First-principles data

[SevenNet-0 (machine-learned potential)] ZnLiKTe2 (C2/m): B0 = 20 GPa
[SevenNet-0 (machine-learned potential)] TaMo7W (Imm2): B0 = 242 GPa
[PET-OMAD-S (machine-learned potential)] Pt6ScMg8 (R-3): B0 = 92 GPa
[MACE-MPA-0 (machine-learned potential)] ordered Ga2Si0.5Ge0.5Se (I-4): B0 = 50 GPa